Computed values

When KAgUTe3 in Cmcm is calculated with r2SCAN+rVV10, the enthalpy of formation is -0.9 eV atom⁻¹.
When LiO4Pd2 in Imma, no. 74 is calculated with r2SCAN, the enthalpy of formation is -0.9 eV atom⁻¹.
When Cl2CuO2Pb2 in I4/mmm, no. 139 is calculated with r2SCAN+rVV10, the enthalpy of formation is -1.2 eV atom⁻¹.
When Cs2HgSe8Sn3 in P212121, no. 19 is calculated with r2SCAN+rVV10, the enthalpy of formation is -0.7 eV atom⁻¹.
We ran r2SCAN on CeNiH4 in P21/m and found that its enthalpy of formation is -0.5 eV atom⁻¹.
We ran r2SCAN on Cu2RhS4 in Imma, no. 74 and found that its enthalpy of formation is -0.3 eV atom⁻¹.
We ran r2SCAN on Ba2Au4Ga3Sn in P-4m2 and found that its enthalpy of formation is -0.6 eV atom⁻¹.
We ran r2SCAN on Ba2PdPtSn4 in Amm2, no. 38 and found that its enthalpy of formation is -0.8 eV atom⁻¹.
When Ba2AuIn7 in P-4m2 is calculated with r2SCAN, the enthalpy of formation is -0.5 eV atom⁻¹.
We ran r2SCAN on Hf2P4Pd4Zr in Pm, no. 6 and found that its enthalpy of formation is -1.0 eV atom⁻¹.
We ran r2SCAN on Ba2Cu2O6Rh in R-3m, no. 166 and found that its enthalpy of formation is -1.6 eV atom⁻¹.
When Ba2Pd6GaAs in R-3m is calculated with r2SCAN, the enthalpy of formation is -0.7 eV atom⁻¹.
When GaMg3Pd4 in I4/mmm, no. 139 is calculated with r2SCAN, the enthalpy of formation is -0.7 eV atom⁻¹.
We ran r2SCAN on Y7Zn in P4/mmm and found that its enthalpy of formation is -0.1 eV atom⁻¹.
When K2CdBrCl3 in Immm is calculated with r2SCAN+rVV10, the enthalpy of formation is -1.8 eV atom⁻¹.
We ran r2SCAN on CoSbZn in F-43m, no. 216 and found that its enthalpy of formation is 0.0 eV atom⁻¹.
We ran r2SCAN on Au6GaPd2 in P-1, no. 2 and found that its enthalpy of formation is -0.1 eV atom⁻¹.
We ran r2SCAN+U on HfMnO4 in P2/c, no. 13 and found that its enthalpy of formation is -2.8 eV atom⁻¹.
When CeCu2La3O8 in P4mm, no. 99 is calculated with r2SCAN+U, the enthalpy of formation is -3.0 eV atom⁻¹.
We ran r2SCAN on HfSc9Zr2 in P4/mmm, no. 123 and found that its enthalpy of formation is 0.1 eV atom⁻¹.
When BrF2K in R-3m, no. 166 is calculated with r2SCAN, the enthalpy of formation is -1.9 eV atom⁻¹.
When Ba2Pt2In in C2/c is calculated with r2SCAN, the enthalpy of formation is -0.8 eV atom⁻¹.
When Al2FeMn in I4/mmm, no. 139 is calculated with r2SCAN, the enthalpy of formation is -0.3 eV atom⁻¹.
We ran r2SCAN+U+rVV10 on Cl9Mn2PdTl3 in P-3m1, no. 164 and found that its enthalpy of formation is -1.3 eV atom⁻¹.
We ran r2SCAN on As4Ni2Rh2Ti3 in Pm, no. 6 and found that its enthalpy of formation is -0.8 eV atom⁻¹.
When Fe2Se3 in C2/m is calculated with r2SCAN, the enthalpy of formation is -0.3 eV atom⁻¹.
We ran r2SCAN+U on CsSr2NpO5 in Immm and found that its enthalpy of formation is -3.0 eV atom⁻¹.
When Br3Cl3Ru2 in Pm, no. 6 is calculated with r2SCAN+rVV10, the enthalpy of formation is -0.6 eV atom⁻¹.
When AmCl6La in P-6, no. 174 is calculated with r2SCAN+rVV10, the enthalpy of formation is -2.6 eV atom⁻¹.
When F6KRhTl in P312, no. 149 is calculated with r2SCAN, the enthalpy of formation is -2.1 eV atom⁻¹.
We ran r2SCAN+U on Cr3MgO24S3Se3 in P1, no. 1 and found that its enthalpy of formation is -1.5 eV atom⁻¹.
When Ag2Au3Cu2 in Cmmm, no. 65 is calculated with r2SCAN, the enthalpy of formation is 0.0 eV atom⁻¹.